First-principles data

DFT-r2SCAN gives Cr2Al (I4/mmm) a g(E<sub>F</sub>) of 0.093 per eV per atom.
DFT-r2SCAN predicts that FeTa<sub>2</sub> (I4/mmm) has an electric field gradient V<sub>zz</sub> at Ta of 2.64 ×10²¹ V/m², an electric field gradient asymmetry η at the tantalum nucleus of 0.00, a magnitude of the Ta quadrupole coupling constant of 203 MHz, a highest NQR transition frequency for Ta of 43.4 MHz, an electric field gradient V<sub>zz</sub> at Fe of -3.39 ×10²¹ V/m² and an electric field gradient asymmetry η at the iron nucleus of 0.00.